First-principles data

dissociative electron attachment to gas-phase TiOF2 yielding TiOF⁻ + F
functional: CCSD(T)//ωB97X-D3(BJ)
remark: not checked against measurements; some of this molecule's thresholds have a large triples correction; a ground state's spin is unsure
thermochemical threshold E_th(0 K): 5.12 eV